{"formula": "TaW2Mo", "sg": "P1, no. 1", "case": "dilute Cu solute", "xc": "r²SCAN", "ΔH_sol(Cu) [eV]": 1.87, "copper solution energy E_sol at saturation [eV]": 1.87, "change in supercell volume due to one Cu atom [Å³]": -2.5, "change in heat of solution ΔH_sol on going from the elemental reference to saturation [eV]": 0.00}
{"formula": "Nb2W3Ir", "sg": "P4/mmm, no. 123", "xc": "r²SCAN", "B0 [GPa]": 275}
{"formula": "LiAgHgGeSe4", "sg": "I-4", "xc": "r2SCAN+rVV10", "elastic shear modulus [GPa]": 14, "E-modulus [GPa]": 38}
{"formula": "LiSr2Mg2ScN4", "sg": "P21/m, no. 11", "xc": "an estimate of Ce³⁺'s light (r2SCAN+U ΔSCF and a learned potential's force constants, scaled to measurement)", "est. Ce(III) 5d-to-4f transition energy in emission [eV]": 1.54}
{"formula": "Ba3Sc2Te2O12", "sg": "P42/mcm", "xc": "r²SCAN", "theoretical density [g/cm^3]": 5.88, "cohesive energy [eV atom⁻¹]": 5.40}
{"formula": "PbSiC2", "sg": "P3m1", "xc": "HSE06", "computed Eg (direct) [eV]": 1.50}
{"formula": "CoSi4", "sg": "R-3m, no. 166", "xc": "a learned potential, on a structure that the potential relaxed and DFT didn't", "V_MLIP (MLIP-relaxed geometry, not DFT-relaxed) [Å³ per atom]": 14.09, "MLFF formation energy E_form of the MLFF-optimised structure without DFT re-optimisation [eV atom⁻¹]": -0.037, "machine-learned force field energy above the hull of competing phases (MLFF-optimised geometry, not optimised by DFT) [meV/atom]": 199}
{"formula": "Sc7Ti3B12N3Cl", "sg": "P3m1, no. 156", "xc": "r²SCAN", "ΔEf [eV atom⁻¹]": -1.30}
{"formula": "CaNi2Rh3", "sg": "P6/mmm, no. 191", "case": "neutral calcium vacancy", "xc": "r²SCAN", "net magnetic moment of the vacancy supercell relative to the pristine supercell [Bohr magnetons]": 1.4}
{"formula": "Y2MgZrO6", "sg": "P21/c, no. 14", "xc": "r²SCAN", "ΔEf [eV atom⁻¹]": -3.62}
{"formula": "Li4CuGa2SbS8", "sg": "P-42m, no. 111", "case": "(102) face", "xc": "r²SCAN", "remark": "may be polar", "surface energy σ [J m-2]": 0.54}
{"formula": "Ba4TiN4", "sg": "P-1", "case": "(10-1) surface", "xc": "r²SCAN", "surface energy σ [J m-2]": 0.44}
{"formula": "Mg11BeSnSi11As24", "sg": "P1, no. 1", "case": "(22-1) face", "xc": "r²SCAN", "surface energy σ [J m-2]": 0.73}
{"formula": "Tl4TiO4", "sg": "P42/n, no. 86", "case": "(101) face", "xc": "r2SCAN+rVV10", "remark": "perhaps lowered by a distortion", "surface energy σ [J m-2]": 0.32}
{"formula": "Li2TaNbO6", "sg": "R3, no. 146", "xc": "a fit to the RPA's screening (on r2SCAN's bands)", "range-separation parameter of the model dielectric function [Å⁻¹]": 1.40}
{"formula": "Cd10P2O4S9F4", "sg": "P-4, no. 81", "xc": "r2SCAN+rVV10", "magnetic moment per atom [μB/atom]": 0.00}